Calculated properties

- substitutional chlorine impurity (Cl_O) in amorphous InGaZnO4, site-averaged: r2SCAN + transition-state theory (remark: a learned potential made the glass; not checked against measurements; a lower hop is often missed; one hop doesn't show how mobile it is) log10 of the lowest-barrier hop's rate per second (charge +1, Cl moves to another place, at 100 °C) -9.2, log10 of the lowest-barrier hop's rate per second (charge +1, Cl moves to another place, at 250 °C) -2.8, log10 of the lowest-barrier hop's rate per second (charge +1, Cl moves to another place, at 400 °C) 0.8
- substitutionally doped TiO2 (α-PbO2 prototype, 16 formula units) with B occupying 1 of the Ti sites and F occupying 1 of the O sites, relaxed to zero stress, lowest-energy configuration sampled, SG P1: r2SCAN+rVV10 (remark: not checked against measurements; the α-PbO2-type cell's phonons weren't tested) shortest lattice constant 4.556 Å, middle lattice constant 4.874 Å, longest lattice constant 5.483 Å, volume per formula unit 30.44 Å³, largest displacement from an ideal site 1.12 Å
- the reaction Sc(N(CH3)2)* → Sc* + N(CH3)2* on Sc/Si-terminated ScSi(010) (axes c < a < b): rev-vdW-DF2 (remark: this method puts whole depositions too far uphill) reaction energy (each species adsorbed separately) 0.86 eV
- [Ce(CH3O3S)(H2O)8]²⁺(aq), tricapped trigonal prismatic, doublet, ligand bound by 1 sulfuryl O; ligand, in any protonation state: methanesulfonate: ωB97M-V/SMD//B3LYP-D4 with no outer waters intrinsic atomic orbital charge on Ce 1.47 e, intrinsic atomic orbital charge on the methanesulfonate ligand -0.70 e, mean intrinsic atomic orbital charge per water ligand 0.15 e, intrinsic atomic orbital charge on the most positive H 0.428 e, spin population on Ce 1.01
- α-SnO (P4/nmm), interstitial H next to interstitial H, charge 0, C4v symmetry, local vibrational mode: the highest of 3, mainly a stretch of H-H: DFT (r2SCAN) isotope shift of the harmonic wavenumber (D in place of H at both of the defect's H) -1189.9 cm-1, harmonic H/D wavenumber ratio (D in place of H at both of the defect's H) 1.414
- reaction Ru(CH2CHCH2)2(cod)* → Ru(cyclo[CCH2CH2CHCHCH2CH2CH])(CH2CHCH2)2* + H* on Ru(0001) precovered with 10.1 H per nm², 1.59 nm² cell, cod: 1,5-cyclooctadiene: rev-vdW-DF2 (remark: this method missed its lab check on clean surfaces' barriers; the search may have missed a lower arrangement of the layer) activation barrier from the adsorbed reactant 1.19 eV, energy of the transition state less that on the clean surface, both relative to the gas 0.70 eV
- monoclinic ZrO2 (P21/c), Sc on Zr's site next to interstitial H, charge -1, spin 1/2, about C1 symmetry, nucleus: O with 1 H at 0.98 Å, 1 Sc at 2.14 Å and 2 Zr at 2.22 to 2.24 Å, 2.22 Å from the atom with the most spin: r2SCAN on HSE06 geometries (remark: this charge is never the stable one; in a test radical the isotropic part was over 25% off the all-electron value) isotropic ¹⁷O hyperfine coupling a -5.03 MHz, axial ¹⁷O hyperfine coupling b (A∥ = a + 2b) -3.36 MHz
- bare Ta(110), Cl atom (bonded to Mo) of intact adsorbed MoCl5, coverage 0.81 per nm²: r2SCAN+rVV10 (remark: at best metastable, as a reacted form is lower) bond length Cl-Mo 2.37 Å, height above the adsorbate-free surface's top heavy atom 4.3 Å
- V_Si near the HfO2/Si(001) interface, 3.0 Å into the Si from interface 2, the lower (001) face of Si against HfO2, at a site bonded to 4 Si: hybrid DFT (HSE06) (remark: one site in one model; one charge is only metastable; this method missed its lab check) transition level above valence band of Si (-1/-2) 1.26 eV, transition level below conduction band of Si (-1/-2) -0.13 eV, transition level above valence band of amorphous HfO2 (-1/-2) 4.09 eV, transition level below conduction band of amorphous HfO2 (-1/-2) 1.46 eV
- o-HfO2 (Pca2_1), complex of Al incorporated on the Hf sublattice and Ta incorporated on the Hf sublattice, charge +1, spin 1/2, about C1 symmetry, nucleus: Al with 6 O at 1.91 to 1.99 Å, part of the defect, 1.95 Å from the atom with the most spin: hybrid DFT (HSE06) (remark: the electron may be partly the host's own; the isotropic part lacks core polarization) principal ²⁷Al hyperfine value (smallest in size) -24.7 MHz, principal ²⁷Al hyperfine value (middle in size) -27.2 MHz, principal ²⁷Al hyperfine value (largest in size) -27.6 MHz
- clean RuO2(110) surface, ordered monolayer of the carboxylic acid C5H10O2 (R-COOH → RCOO* + H*, R = butyl, H* on a surface anion), 2-molecule cell, 3.4 molecules/nm²: rev-vdW-DF2 (remark: this kind of calculation missed its lab check; r2SCAN+rVV10's magnetism here may be an artefact; such tilts were far too large; without spin, though the layer may be magnetic) mean tilt of the tails from the surface normal 75 degrees
- w-AlN, Sb incorporated on the N sublattice, charge +3, spin 3/2, about C3v symmetry, nucleus: Al with 4 N at 1.87 to 1.98 Å, 1 Sb at 2.54 Å and 3 Al at 2.55 Å, 2.54 Å from the atom with the most spin: hybrid DFT (HSE06) (remark: the ground state is unsure; the isotropic part lacks core polarization) isotropic ²⁷Al hyperfine coupling a -14.2 MHz, axial ²⁷Al hyperfine coupling b (A∥ = a + 2b) 1.16 MHz
- the reaction Mo(N(CH3)2)4* → Mo(N(CH3)2)3* + N(CH3)2* on Mo(321) precovered with 13.2 O per nm², 1.67 nm² cell: harmonic transition-state theory on RPBE//rev-vdW-DF2 (remark: the layer has a lower arrangement that the search missed) log10 of the forward rate constant in s⁻¹ (200 °C) 12.7, log10 of the forward rate constant in s⁻¹ (300 °C) 12.7, log10 of the forward rate constant in s⁻¹ (400 °C) 12.7, log10 of the reaction probability per collision from the gas (300 °C, if the layer doesn't block it) -10.2
- zinc-blende InP (F-43m), Ta incorporated on the In sublattice, total magnetic moment 0 μB for q = +2 and 1 μB for q = +1: DFT (r2SCAN) (remark: this method missed its lab check) transition level above valence band (+2/+1) 0.40 eV, transition level below conduction band (+2/+1) 0.63 eV
- bromine-terminated silicon (111) with one Si-Br bond per top-layer atom, etch step (*Si)3SiBr + NH3(g) → (*Si)3Si(NH2) + HBr(g) (NH3 replacing Br), simulation box with 1.15 nm² in-plane area: transition-state theory on HSE06-D3(BJ)//r2SCAN+rVV10 with a CCSD(T) cluster correction (remark: r2SCAN+rVV10 missed its lab check on barriers) log10 of the rate of crossing the barrier in s⁻¹ (from the gas at 1 Torr, per free site, 25 °C) -24.3, log10 of the rate of crossing the barrier in s⁻¹ (from the gas at 1 Torr, per free site, 250 °C) -13.4, log10 of the rate of crossing the barrier in s⁻¹ (from the gas at 1 Torr, per free site, 600 °C) -7.5, log10 of the rate constant of crossing the barrier in s⁻¹ (from the adsorbed state, 25 °C) -17.9
- gas-phase dissociative electron attachment e⁻ + CrO2H(NMe2) → CrO2H⁻ + NMe2: ωB97M-V//ωB97X-D3(BJ) (remark: not checked against measurements; unsure, as CCSD(T) disagrees; the double hybrid and the other functionals disagree) thermochemical threshold energy at 0 K -0.12 eV
- cubic Sc2O3 (Ia-3), La on Sc's site, on the 8a site with 6 O neighbours at a mean 2.12 Å: DFT (r2SCAN) unpaired electrons (charge +2) 0.0
- diffusion of the pair of substitutional Cl and a vacancy on Ru sites along the coincidence interface of RuAl(110) with O-terminated α-quartz SiO2(0001), 10:6 supercell match, relative rotation 0°, with the strain (1.1% and -1%) applied to SiO2: DFT (r2SCAN) (remark: this method missed its lab check; an idealized interface; the host has moments that may be an artifact; not relaxed in its magnetic state; the interface was relaxed in a higher electronic state) segregation energy from the same defect in bulk RuAl (negative if bound) -7.40 eV
- a-In-Zn-O (cation ratio In:Zn = 1:1), Zn atom (bonded to 4 O at 1.97 to 2.02 Å), pristine, quenched model 6: LAK on r2SCAN geometries (remark: such values missed their lab check; a learned potential made the glass) quadrupole coupling C_Q of ⁶⁷Zn -8.7 MHz
- 4H-SiC (P63mc), vanadium (V, which isn't a vacancy) on Si's site next to a vacancy of Si, 4H polytype, charge -2, spin 1/2, on the hexagonal site of Si and the quasi-cubic site of Si, about C1 symmetry, nucleus: V with 4 C at 1.77 to 2.08 Å, part of the defect, 4.38 Å from the atom with the most spin: r2SCAN on HSE06 geometries (remark: the ground state is unsure) net spin on the atom (in its Voronoi cell) -0.034 electrons
- rock-salt MgO, complex of B incorporated on the Mg sublattice and B incorporated on the Mg sublattice, charge state +1, total spin 1/2, approximate point group C2: hybrid DFT (HSE06) (remark: this charge is never the stable one) net spin on all the B atoms 0.59 electrons, net spin on all the Mg atoms 0.03 electrons, net spin on all the O atoms 0.38 electrons
- diffusion of the Ir vacancy along the coincidence interface of IrAl(110) with Ta-terminated WC-type TaN(0001), matched at 9:16 surface cells, rotated by 5.9°, TaN strained by -0.4% and -4.2%: RPBE (remark: the same calculation in r2SCAN missed its lab check; an idealized interface) migration barrier in the easiest direction minus the bulk's, plus the segregation energy -0.05 eV
- a-Ga-Zn-O (cation ratio Ga:Zn = 1:2), H atom (neighbours Ga at 1.68 Å (which has 3 O), Zn at 1.94 Å (3 O); nearest O at 2.84 and 2.88 Å) at an O vacancy holding one H (charge +1; as H on metal; the missing O was bonded to 1 Ga and 2 Zn; nearest metals Ga at 1.8 Å, Zn at 1.9 Å, Zn at 2.4 Å, Zn at 3.3 Å and Zn at 3.4 Å): DFT (r2SCAN) (remark: such values missed their lab check, which had only other elements; a learned potential made the glass) quadrupole coupling C_Q of ²H 0.068 MHz, field-gradient asymmetry η 0.03
- CaAg2 (Imma): LAK (remark: not checked against measurements) product ρλ of resistivity and mean free path (constant mean free path, along a) 12.1 ×10⁻¹⁶ Ω m², product ρλ of resistivity and mean free path (constant mean free path, along b) 19.3 ×10⁻¹⁶ Ω m², product ρλ of resistivity and mean free path (constant mean free path, along c) 15.8 ×10⁻¹⁶ Ω m², product ρλ of resistivity and mean free path (constant mean free path, averaged over directions) 15.1 ×10⁻¹⁶ Ω m²
- ordered Hf0.5Zr0.5O2 (P2_1), S incorporated on the O sublattice, ordered alloy, 2a site coordinated by 2 Zr, 1 Hf and 1 O at an average distance of 2.21 Å, chemical potentials set to those of the pure elements: hybrid DFT (HSE06) (remark: an unsure finite-size correction; not checked against measurements) formation energy with Fermi level at valence band top (charge +6) -5.17 eV
- hydroxylated h-La2O3(0001) (10.0 OH nm⁻²), gain peak (mostly the O-H stretch of weakly hydrogen-bonded OH bonded to three La; the 3rd highest in wavenumber of 3 such) in the infrared difference spectrum (after less before, reacting groups only, field normal to the surface, 20 cm-1 line width) of the step O-H* + HfCl4 → O-HfCl3* + HCl, computational cell 1.2 nm² in area: r2SCAN+rVV10 (remark: such values missed their lab check in r2SCAN+rVV10; one of several forms of this termination; the product may have lower forms) harmonic wavenumber 3679 cm-1
- commensurately grown Si0.5Ge0.5 on the (001) surface of silicon, Ge atom (bonded to 2 Si at 2.40 Å and 1 Ge at 2.58 Å; 2.1 Å from the defect's centre; 2.1 Å into the Si0.5Ge0.5 from the interface) at a Ge vacancy (charge 0; 0.7 Å into the Si0.5Ge0.5 from the interface) in a stack: hybrid DFT (HSE06) (remark: one small model of the interface; includes a wider rearrangement of the stack; atoms move off their sites) intrinsic-atomic-orbital (IAO) charge of Ge (ground state) -0.06 e
- bilayer of WSiGeN4 (N-Ge-N-W-N-Si-N from the bottom) on WSi2N4 in AbBcBbA CaAbAaC stacking, atomic planes listed from the bottom, A/B/C for anions, layers strained to share one in-plane unit cell: rev-vdW-DF2 with spin-orbit coupling (remark: not checked against measurements) valence band maximum relative to the vacuum above (at Γ) -4.823 eV, share of the valence band maximum on layer 1 from the bottom 98 %, share of the valence band maximum on layer 2 from the bottom 2 %, conduction band minimum relative to the vacuum above (at K) -3.452 eV, share of the conduction band minimum on layer 1 from the bottom 0.00 %, share of the conduction band minimum on layer 2 from the bottom 100 %
- amorphous In-Ga oxide (In:Ga = 1:5), Ga atom (bonded to 5 O at 1.88 to 1.97 Å), defect-free, quenched sample 5: LAK on r2SCAN geometries (remark: such values missed their lab check; a learned potential made the glass) quadrupole coupling C_Q of ⁷¹Ga 16.9 MHz
- Ho-doped polar orthorhombic HfO2 (Pca2₁) with Ho on 12.5% of cation sites and charge-compensating vacancies on 3.12% of O sites, cell and ions relaxed to zero stress, single Hf28Ho4O62 SQS cell, single-domain state, 1 along the long axis, 3 along P measured from the fluorite phase: hybrid DFT (HSE06) (remark: not checked against measurements) piezoelectric constant e33 -0.62 C/m², piezoelectric constant e31 -0.51 C/m², piezoelectric constant e32 -0.97 C/m², piezoelectric constant e15 0.10 C/m², piezoelectric constant e24 0.58 C/m²
- wurtzite-type Zn0.67Mg0.33O containing Sc at 12.5% of cation sites and charge-balancing cation vacancies at 6.25% of cation sites, fully relaxed Zn23Mg16Sc6O48 supercell, one special quasi-random structure: r2SCAN+rVV10 mean Born effective charge of Zn (perpendicular to c) 2.01 e, mean Born effective charge of Zn (along c) 2.04 e, mean Born effective charge of Mg (perpendicular to c) 1.89 e, mean Born effective charge of Mg (along c) 2.05 e, mean Born effective charge of Sc (perpendicular to c) 3.14 e, mean Born effective charge of Sc (along c) 3.42 e
- a-In-Zn-O (cation ratio In:Zn = 5:1), In atom (bonded to 5 O and 1 H; to 5 O without the defect; 1.88 Å from the defect) at interstitial H (charge -1; as H on metal; nearest metals In at 1.9 Å, In at 1.9 Å, In at 3.1 Å, In at 3.3 Å and Zn at 3.4 Å): LAK on r2SCAN geometries (remark: such values missed their lab check, which had only other elements; a learned potential made the glass; usually not the lowest form at this charge) quadrupole coupling C_Q of ¹¹⁵In -196 MHz